{"compound": "Sb2Ge3O9", "space_group": "P6_3/m", "method": "DFT (LDA)", "average electron effective mass [m₀]": 1.15}
{"compound": "YTaO4", "space_group": "P2_1", "method": "DFT-PBEsol", "average electron effective mass [m₀]": 1.37}